[TM] trigonal Sb4TeSe3Cl4 (space group P3m1), in the Sb4TeSe3Br4 lattice: electron band mass = 0.28 m0
[r2SCAN+D3(BJ)] rhombohedral CO2 (carbon dioxide) (space group R-3c), under an applied pressure of 1 GPa: electron band mass = 0.70 m0
[r²SCAN] rhombohedral indium gallium aluminum arsenide InGa3Al3As7 (space group R3m), (0001) plane strained biaxially by -0.75%: electron band mass = 0.08 m0
[MS2] monoclinic Ca3WO6 (tricalcium tungstate) (space group P2_1/c), uniaxially strained by -1.2% along [100]: electron band mass = 1.15 m0
[GGA-PBEsol] tetragonal B7NP6 (space group I-4m2), (001) plane strained biaxially by +1.5%: electron band mass = 0.32 m0
[GGA-PBEsol] monoclinic Cd3MgZn2Se5Te (space group Cm), [100], [010] shear strain component = +1.5%: electron band mass = 0.08 m0
[r²SCAN] orthorhombic Cu2CdSiTe4 (space group Ama2), [100], [010] shear strain component = +4.5% (remark: doubtful): electron band mass = 0.27 m0
[vdW-DF-C09] MgHgZnTe3 (space group Imm2), +1.8% shear strain between [010] and [001]: electron band mass = 0.07 m0